Calculated properties

Compound; Symmetry; Functional; Result
BaY₂AgAu₂In₃; #38; DFT-r2SCAN; "interband ε2 at 3 eV 13; interband ε2 at 5 eV 4.4"
LaMgIrO₆; #149; DFT-r2SCAN; volume 13.4 Å3/atom
TaFe2; Fd-3m; DFT-r2SCAN; "d ln M/d ln V 1.20; bulk modulus −V(∂P/∂V) 198 GPa"
Y₂CuInS₄; #63; DFT-r2SCAN; "B/G ratio 1.84; longitudinal speed of sound 4.74 km s⁻¹; transverse speed of sound 2.66 km s⁻¹; Debye-averaged speed of sound 2.96 km s⁻¹; Debye temperature 311 K; theoretical minimum κL 0.70 W/m-K"